Simulation summary

When the (001) surface of InSBr [Pmmn] is calculated with r2SCAN, the γ_surf is 0.03 J m-2.

We ran r2SCAN on In2ThO4 [P4/mmm] and found that its volume is 16.9 Å³ per atom.

When Na3TaNb2O6 (sodium tantalum niobium oxide) [No. 187] (temperature: 300) is calculated with HSE06, the HSE06 lattice thermal conductivity κ_lat in the c direction at 300 K from the phonon Boltzmann equation is 3.86 W/mK.

We ran HSE06 on Hg2CdS3 (mercury cadmium sulfide) [No. 5] and found that its calculated minimum direct energy gap is 2.45 eV, its ρ_calc is 6.58 g/cc and its energy relative to competing phases is 35 meV per atom.